compound, symmetry, system, functional, surface energy [J/m2]
AuZr2, I4/mmm, "(001) facet, 22.8 Å thick layer", DFT-LDA, 2.45
Cd2HgS2Te, P3m1, "(11-20) facet, 8.6 Å thick layer", PET-MAD-S 1.6 (machine-learned potential), 0.24